We ran r2SCAN+rVV10 on a Ru atom (bonded to 3 Ta of the surface) of reacted RuO4 (split into Ru (on Ta) and 4 × O (on Ta)) on bare θ-TaN(0001), ending in Ta (coverage 1.12 per nm²) (remark: the surface is metastable, as it has a lower form; other products may be lower) and found that its minimum adsorbate–substrate bond length d(Ru–Ta) is 2.48 angstrom, its length of the longest bond from ruthenium to surface tantalum is 2.49 angstrom and its height above the topmost non-hydrogen atom of the adsorbate-free surface is 1.8 angstrom.